DFT results

G0W0@r²SCAN gives K2AgVS4 (Fddd, No. 70) (start: r²SCAN) a least direct gap by G0W0 from r2SCAN of 2.79 eV and an excess of the least direct gap over the band gap by G0W0 from r2SCAN of 0.05 eV. G0W0@r²SCAN predicts that γ-InSe (R3m) has a least direct gap by G0W0 from r2SCAN of 1.44 eV and an excess of the least direct gap over the band gap by G0W0 from r2SCAN of 0.00 eV. In the lab, it shows a smallest direct gap of 1.35 eV (rhombohedral).